(001) NaNi$_{34}$Zn$_{23}$GaGe$_{5}$ surface in Cmmm, orthorhombic
functional: RPBE
remark: on the NaNi6Ge side of (001), next to Ni
dissociation barrier of adsorbed CO$_{2}$ (RPBE): 0.75 eV